Ta₂Ge₃ (space group I4/mmm) by GGA-PBEsol → B0 163 GPa
ZnPdPtTi (space group I4̄m2), on the lattice of ScPtPdZn by GGA-PBEsol (remark: doubtful: two programs disagree under PBEsol) → unscreened plasma frequency along c 2.045 eV, c-axis resistivity–mean free path product 34.27 10⁻¹⁶ Ω m²
zinc-blende ZnSe (space group F-43m), +2.25% uniaxial strain along [110], other dimensions held by r²SCAN → average nearest-neighbor distance 2.465 Å, smallest first-neighbour distance of selenium 2.465 Å, d_max from Se to its first coordination shell 2.479 Å
GaSc₃O (space group P6₃/mmc) by GGA-PBEsol → B0 97 GPa
GaIr₃V₂ (space group P4/mmm) by PBEsol+DMFT → highest long-lived on-site d-electron moment in the paramagnetic (PM) phase 0.313 Bohr magnetons, maximum equal-time d-shell moment 1.861 Bohr magnetons, quasiparticle mass renormalization 1.255
PtTeO₄ (space group I4̄) by optB86b-vdW (remark: doubtful: the gap is so narrow that the bands may be inverted) → electron band mass 0.61 m_0
scheelite-type HfGeO₄, +1.2% biaxial strain in the (001) plane by GGA-PBEsol (remark: without LO-TO splitting) → highest optical phonon frequency at Γ 751 cm^-1
InRhO₄ (space group P2₁/c) by HISS → lowest Γ-point phonon frequency excluding acoustic modes (imaginary reported as negative) 101.1 cm^-1
Ag₄ZrY (space group Cmmm) by GGA-PBEsol → mean density of states in a window of roughly ±0.2 eV centred on EF 0.504 states/eV per atom, G_Hill 35.35 GPa, Hill-averaged Young's modulus 95.58 GPa, ħω_p (directional average) 2.989 eV, orientation-averaged ρλ product 24.48 10⁻¹⁶ Ω m², Poisson's ratio νH in the Hill approximation 0.352
AuBaAs (space group P6̄m2) by r2SCAN-L → atomic volume 28 Å³ per atom
OsMgO₄ (space group P2/c) by r2SCAN+rVV10 → mean density of states in a window of roughly ±0.4 eV centred on EF 0.540 states/eV per atom
cubic FeSrO₃ by MS-B86bl → mean density of states in a window of roughly ±0.2 eV centred on EF 0.207 states/eV per atom, electron spin polarization in an energy window around EF -17.52 %, largest local magnetic moment (spin contribution) 3.104 Bohr magnetons; vs measured: ordered moment 2.7 μB (perovskite, for Fe, 77 K, helical spin structure)
InSc₂Ag (space group Pmmm) by HSE12s → mean density of states in a window of roughly ±0.2 eV centred on EF 0.496 states/eV per atom, average vF 4.814 10⁵ m/s
MgSb₂ (space group Pna2₁) by HLE17 (remark: doubtful) → electron band mass 0.57 m_0
CaCd2La (space group Fm-3m) by PET-OMAD-S (machine-learned potential) → formation energy per atom -0.4 eV per atom
Pb₄GeSe₂Te₃ (space group R3m) by GFN1-xTB (tight binding) → atomic volume 27 Å³ per atom
Al₂S₃ (space group I4₁md) by r²SCAN (remark: without LO-TO splitting) → highest optical phonon frequency at Γ 544 cm^-1
AlGa₃NAs₃ (space group Pm) by r²SCAN → atomic volume 19 Å³ per atom
Sc₂LaF₃At₆ (space group Cm), on the lattice of LaY2F3At6 by rVV10 (remark: doubtful: a control may not isolate what it is meant to, or may not be quite as described; without LO-TO splitting) → highest optical phonon frequency at Γ 264 cm^-1
LaFeCo2 (space group R-3m) by GGA-PBEsol → mean density of states in a window of roughly ±0.2 eV centred on EF 1.040 states/eV per atom, average vF 2.404 10⁵ m/s, electron spin polarization in an energy window around EF -27.97 %, G_Hill 41.80 GPa, Hill-averaged Young's modulus 110.7 GPa, C11 225.4 GPa
V4NiPd (space group Cmmm), +1.5% biaxial strain in the (001) plane by r²SCAN → d_max from V to its first coordination shell 2.892 Å, εzz (z normal to the (001) plane) -2.233 %
OsRbF₆ (space group R3̄) by GGA-PBEsol (remark: doubtful) → electron band mass 5.92 m_0
RhZrHf₂ (space group P4/mmm), -1.6% uniaxial strain along [110] by HSE06 → computed energy band gap 0.0 eV
BaCu3O4 (space group Cmmm), +4.5% uniaxial strain along [001], other dimensions held by LDA → mean density of states in a window of roughly ±0.2 eV centred on EF 0.401 states/eV per atom, largest local magnetic moment (spin contribution) 0.000 Bohr magnetons